{"compound": "HfNi4As2", "space_group": "P42/mnm", "method": "DFT-r2SCAN", "theoretical SOC-corrected band gap [eV]": 0.00}
{"compound": "Cu2HgSnTe3S", "space_group": "Cm", "method": "r²SCAN+rVV10", "theoretical SOC-corrected band gap [eV]": 0.00}
{"compound": "Sn5Se7", "space_group": "C2/m", "method": "r²SCAN+rVV10", "theoretical SOC-corrected band gap [eV]": 0.00}
{"compound": "HfTi3N4", "space_group": "Cmmm", "method": "DFT-r2SCAN", "theoretical SOC-corrected band gap [eV]": 0.00}
{"compound": "lanthanum iridium arsenide (LaIr2As2)", "space_group": "P4/nmm", "method": "DFT-r2SCAN", "theoretical SOC-corrected band gap [eV]": 0.00}
{"compound": "bismuth sulfide (BiS)", "space_group": "Cm", "method": "r²SCAN+rVV10", "theoretical SOC-corrected band gap [eV]": 0.00}
{"compound": "rhombohedral AgSbTe2", "method": "r²SCAN+rVV10", "theoretical SOC-corrected band gap [eV]": 0.00, "experiment": "AgSbTe2 (Fm-3m): band gap = 0.01 eV (very narrow gap, indirect)"}
{"compound": "cesium ytterbium sulfide (CsYbS2)", "space_group": "R-3m", "method": "r²SCAN+rVV10", "theoretical SOC-corrected band gap [eV]": 0.00}